amorphous InGaZnO4 with a low mass density of 5.24 g cm⁻³, O atom (bonded to 2 Ga and 2 Zn; 3.28 Å from the defect) at an O vacancy (charge 0; the missing O was bonded to 1 Ga and 3 Zn; nearest metals Ga at 1.6 Å, Zn at 1.7 Å, Zn at 2.5 Å, Zn at 2.6 Å and Zn at 3.7 Å) by LAK on r2SCAN geometries (remark: such values missed their lab check; a learned potential made the glass) -> ¹⁷O quadrupolar coupling constant C_Q 2.85 MHz